Simulation summary

rhombohedral Ba2SrSi6 (space group R-3, no. 148) was studied in DFT-LDA, where its longitudinal speed of sound in a polycrystal equals 5.289 km/s, its transverse speed of sound in a polycrystal equals 3.153 km/s and its elastic Debye temperature equals 362.7 K.

Experiment gives unstrained ZnO (zinc blende, F-43m) a band gap of 3.27 eV. cubic ZnO (space group F-43m, no. 216) (+2.4% [001] uniaxial strain, lateral dimensions fixed) was studied in GW (G0W0@r²SCAN), where its computed smallest direct gap equals 2.216 eV.

tetragonal AgCuHgSnS4 (space group I-4, no. 82) ((100)-plane biaxial strain: +0.5%) was studied in vdW-DF2, where its energy relative to the unstrained cell equals 0.139 meV/atom and its mean in-plane stress, positive in tension equals 0.199 GPa.

trigonal In5GaP5As (space group P3m1, no. 156) was studied in TASK, where its computed band gap equals 1.07 eV.